Calculated properties

| crystal | symmetry | case | method | remark | result |
|---|---|---|---|---|---|
| clean Cu(100) | - | O atom (bonded to N) of intact adsorbed NO, coverage 0.99 × 10¹⁴ cm⁻² | RPBE ΔSCF on r2SCAN+rVV10 geometries | not checked against measurements | core-level O 1s binding-energy shift (relative to O bonded to 2 H in gaseous H2O, after adding the adsorbate-free surface's work function) -5.40 eV |
| Ga vacancy near the pseudomorphic Al₀.₅Ga₀.₅N/GaN(0001) interface | - | 3.5 Å inside Al₀.₅Ga₀.₅N, measured from interface 2 with the N-polar (0001̄) face of GaN, bonded to 4 N | TASK | one site in one model; a broken-symmetry spin state; the same calculation in HSE06 missed its lab check | effective correlation energy U (charge 0) 0.84 eV |
| reaction Hf(MeCp)N* → HfN* + (MeCp)* on Hf/N-terminated HfN(100) | - | - | harmonic transition-state theory on rev-vdW-DF2 | this method missed its lab check on barriers; DFT didn't follow the whole path | log10 of the forward rate constant in s⁻¹ (200 °C) 1.8; log10 of the forward rate constant in s⁻¹ (300 °C) 3.7; log10 of the forward rate constant in s⁻¹ (400 °C) 5.0; log10 of the backward rate constant in s⁻¹ (300 °C, per site at unit coverages) 8.2 |
| amorphous phase of Si₄O₅N₂ | - | reaction Si-O + HBr → Si-Br + H-O of one molecule with one Si-O bond, typical-bond average, N = 3 | r2SCAN on r2SCAN+rVV10 geometries | the same calculation in r2SCAN+rVV10 missed its lab check on reaction energies; a learned potential made the glass; at some sites the attacked bond doesn't fully break | reaction energy (from the free gas and the empty glass, negative if favourable) 2.08 eV |
| aqueous cleavage of the Ti-N bond of Ti(OOH)(OH)2-NHTi(OH)3 (a cluster model of titanium nitride in peroxide) by OH⁻ | - | hydrolytic pathway, 1 M etchant, 3 added explicit waters | ωB97M-V/C-PCM//B3LYP-D4 | this method missed its lab check; the change with temperature is unreliable; the metal has fewer neighbors than in many solids, so may react far more easily than its film; the metal may hold too few waters; ωB97M-V's barriers on metals are below measured ones; forms with a further bridge, which can be much lower, were left out | log10 of the Eyring rate per bond in s⁻¹ (80 °C, 1 mol/L of etchant) 10.7 |
| bare Ru(0001) | - | O atom (in C5O5W; bonded to C, and to Ru of the surface; one of 2 alike) of the adsorbed product of the step W(CO)6 → W(CO)5* + CO*, coverage 0.99 per nm² | PBEsol ΔSCF on r2SCAN+rVV10 geometries | its lab check passed, but had no case like this; the product may have lower forms | core-level O 1s binding energy (from the Fermi level, calibrated to one measured line) 531.23 eV |
| amorphous In-Zn mixed oxide with a molar In-to-Zn ratio of 1:5 | - | Zn atom (bonded to 4 O; 2.37 Å from the defect) at interstitial H (charge +1; as a hydroxyl; nearest metals Zn at 2.4 Å, Zn at 2.4 Å, Zn at 2.6 Å, Zn at 2.6 Å and In at 2.7 Å) | DFT-r2SCAN | such values missed their lab check; a learned potential made the glass | quadrupole coupling C_Q of ⁶⁷Zn 24.2 MHz; field-gradient asymmetry η 0.53 |
| thermal ALD of MoSi2 on Mo/Si-terminated tetragonal MoSi2(110) from Mo(N(CH3)2)4, then SiH3N(CH3)2 | - | doses: 10 Pa for 2 s then 100 Pa for 10 s, with 5 s purges | a mean-field microkinetic model on rev-vdW-DF2 (worse than guessing on published processes) | this model missed its lab check; growth from the precursor alone may be false; the model has no sink for the precursor's carbon, so any that stays limits growth; saturation is unsure, as dense layers rebuild the surface; no growth of MoSi2, with solid C favoured; that may be false, as this functional puts deposition too far uphill | net Mo growth per cycle (100 °C) 0.00 atoms/nm²; net Si growth per cycle (100 °C) 0.00 atoms/nm²; net Mo growth per cycle (200 °C) 0.086 atoms/nm²; net Si growth per cycle (200 °C) 0.17 atoms/nm² |
| amorphous Ga-Zn mixed oxide with a molar Ga-to-Zn ratio of 2:1 | - | Ga atom (bonded to 4 O; 3.88 Å from the defect) at interstitial H (charge -1; as a hydroxyl; nearest metals Ga at 2.2 Å, Ga at 2.2 Å, Zn at 2.4 Å, Ga at 2.9 Å and Ga at 3.1 Å) | DFT-r2SCAN | such values missed their lab check; a learned potential made the glass; metals trap two of the electrons | quadrupole coupling C_Q of ⁷¹Ga -11.8 MHz; field-gradient asymmetry η 0.25 |
| HF attack on a SiF₃-OSi(OH)₃ cluster representing SiO₂ with Si–O bond rupture in aqueous medium | - | microsolvated by 2 extra waters, 1 mol/L etchant, associative route | DLPNO-CCSD(T)/CBS//B3LYP-D4 plus ωB97M-V/SMD solvation | this method missed its lab check | Gibbs energy of the product complex relative to the separated reactants (25 °C) 25.4 kJ/mol |
| alpha-Al2O3 | R-3c | interstitial N, net spin 2 μB at charge +1 and 1 μB at charge 0 | DFT-HSE06 | the same atoms are lower as another defect | transition level above valence band (+1/0) 2.34 eV; transition level below conduction band (+1/0) 5.77 eV |
| β-Si₃N₄(0001) with surface densities of 6.0 nm⁻² for NH₂ and 6.0 nm⁻² for NH | - | band of the antisymmetric Si-N stretch of NH bonded to two Si (one mode per cell) at the reacting site after the step N-H* + SiPh(OMe)3 → N-SiPh(OMe)2* + MeOH, 1.5 nm² per periodic cell | rev-vdW-DF2 | the product may have lower forms | mean length of the stretching bonds 1.722 Å |
| a shorted capacitor of polar (Pca21) Hf0.5Zr0.5O2 (001) between NbN(001) electrodes | - | 8 cation planes thick, ordered alloy, rock-salt NbN strained to fit the film, abrupt single-domain model, polarization counted from cubic fluorite | TASK on r2SCAN+rVV10 geometries | the same calculation in HSE06 missed its lab check; the electrode is strained by up to 6.6%; the film became distorted at an interface | electron barrier (interface that the polarization points toward) 1.46 eV |
| NiAl | Pm-3m | Hf migration by the vacancy mechanism, starting from Hf on Ni's site and a vacancy of Ni, whose lowest pair has Hf moved to Al's site, rich limits set by the pure elements or spontaneous vacancies, ignoring other compounds | optB86b-vdW on r2SCAN geometries | the same calculation in r2SCAN missed its lab check; an upper bound; diffusion in real samples may be far faster | activation energy of diffusion with equilibrium vacancies (Ni-rich) 3.22 eV; activation energy of diffusion with equilibrium vacancies (Al-rich) 2.16 eV |
| the reaction SiBrCH3* → SiCH3* + Br* on Si/Ti-terminated C54-TiSi2(131) (axes a < b < c) | - | - | harmonic transition-state theory on rev-vdW-DF2 | this method missed its lab check on barriers | log10 of the forward rate constant in s⁻¹ (200 °C) 11.6; log10 of the forward rate constant in s⁻¹ (300 °C) 11.6; log10 of the forward rate constant in s⁻¹ (400 °C) 11.7; log10 of the backward rate constant in s⁻¹ (300 °C, per site at unit coverages) 3.1 |
| BaF2(111) | - | reaction Ba* + 2 F* + pyridine(g) → Ba vacancy + BaF2(py)(g) (py = pyridine) at a top Ba atom (originally bonded to 7 F), 1.48 nm² cell | rev-vdW-DF2//r2SCAN+rVV10 | not checked against measurements | overall reaction energy per atom removed 4.79 eV |
| clean GaSb(110) surface | - | reaction Te(C2H5)2(g) → TeC2H5* + C2H5* (dissociative adsorption; TeC2H5 goes to the Sb atom and C2H5 to the Ga atom) at two bonded surface atoms (bare Ga and bare Sb), in-plane supercell area 1.58 nm² | transition-state theory on RPBE//r2SCAN+rVV10 | r2SCAN+rVV10 missed its lab check on barriers | log10 of the rate constant of crossing the barrier in s⁻¹ (from the adsorbed state, 400 °C) 1.5; log10 of the rate constant of crossing the barrier in s⁻¹ (from the adsorbed state, 550 °C) 3.7; log10 of the rate constant of crossing the barrier in s⁻¹ (from the adsorbed state, 700 °C) 5.2 |
| CH₃CH₂CHC* → CH₃CHCHC* + H* on Al/Cu-terminated η2-CuAl(001) (axes b < c < a) | - | - | r2SCAN+rVV10//rev-vdW-DF2 | the same calculation in rev-vdW-DF2 missed its lab check | activation barrier from the adsorbed reactant 1.24 eV |
| Cl substituting for Si at the coincidence interface of Si-terminated NiSi2(111) with N-terminated TiN(111) | - | most stable site, one solute atom per 0.88 nm², matched at 7:12 surface cells, rotated by 10.9°, TiN strained by -2.8% and -2.8% | DFT-r2SCAN | an idealized interface, with no sites tried inside the TiN | shortest Cl-Ni distance from the solute 2.22 Å; shortest Cl-Si distance from the solute 2.24 Å; shortest Cl-N distance from the solute 2.82 Å; Bader charge of the Cl solute -0.70 e; Voronoi volume of the Cl solute 18.1 Å³ |
| adsorbed F atom on Pt(111) | - | - | detailed balance with unit sticking on optB88-vdW//rev-vdW-DF2 | the same calculation in rev-vdW-DF2 missed its lab check on binding energies | log10 of the desorption rate constant in s⁻¹ (200 °C) -18.1; log10 of the desorption rate constant in s⁻¹ (300 °C) -12.5; log10 of the desorption rate constant in s⁻¹ (400 °C) -8.6 |
| gaseous MoHI(CO)3 | - | - | ωB97X-D3(BJ) | - | dipole moment 1.10 D |
| hydroxylated wurtzite ZnO(0001) surface at a bridging OH coverage of 5.6 nm⁻² | - | band of the Zn-O stretch of O bonded to Hf and Zn (mixed with the Zn-O stretch of OH bonded to Hf and Zn; one mode per cell) at the reacting site after the step O-H* + HfCl4 → O-HfCl3* + HCl, 1.1 nm² per periodic cell | r2SCAN+rVV10 | not checked against measurements; the slab has an unscreened polarization field; the product may have lower forms | infrared intensity (per cell, field normal to the surface) 17 km/mol |
| homogeneous gas-phase protolytic reaction between Ti(OH)₂F₂ and H₂O producing Ti(OH)₃F and HF | - | - | ωB97M-V//ωB97X-D3(BJ) | this method missed its lab check on transition metals' reaction enthalpies | reaction enthalpy at 298 K 46.0 kJ/mol; Gibbs energy of reaction at 100 °C and 1 bar 53.3 kJ/mol; Gibbs energy of reaction at 200 °C and 1 bar 54.7 kJ/mol; Gibbs energy of reaction at 300 °C and 1 bar 55.8 kJ/mol; Gibbs energy of reaction at 400 °C and 1 bar 56.7 kJ/mol |
| gas-phase silylation reaction IrCl₃ + SiH₂Cl₂ → Ir(SiHCl₂)Cl₂ + HCl | - | - | CCSD(T)//ωB97X-D3(BJ) | not checked against measurements; a large T1 diagnostic; strong spin-orbit coupling is left out; its basis overbinds saddles with such heavy atoms, so the barrier is probably too low | transition-state enthalpy at 298 K (relative to the separated reactants, triplet path, step 1 of 2) -83.0 kJ/mol |